DFT results

CdSe, (10-10) surface slab, thickness ≈ 11 Å, S substituted for the outermost Se by PBE => calculated smallest direct gap 1.340 eV
Janus PtSSe (P3m1), sheet, 5 layers by PBE+D3(BJ) => mean distance to the nearest neighbour 2.450 Å, height between the outermost atoms 21.55 Å, mean spacing of the layers 4.757 Å